With DD-RSH-CAM, we obtain for Na incorporated on the Al sublattice in sapphire (aluminum oxide) (remark: a further charge may be stable) a most positive stable charge state of 0.00 e and a lowest stable charge state of -2 e. Calculations on interstitial Cl in diamond-cubic Ge in Fd-3m with r²SCAN with HSE06 band edges (remark: a lower state may be missing; this method missed its lab check) yield a most positive stable charge state of 1 e and a lowest stable charge state of 0.00 e. Calculations on Sr on In's site in ZnInGaO4 in R3m with HSE06 (remark: a lower state may be missing; a further charge may be stable; not checked against measurements) yield a most positive stable charge state of 0.00 e and a lowest stable charge state of -1 e. With r²SCAN with HSE06 band edges, we obtain for W incorporated on the Y sublattice in cubic yttria (at the 8a Wyckoff position with 6 O nearest neighbours, average distance 2.28 Å) a most positive stable charge state of 3 e.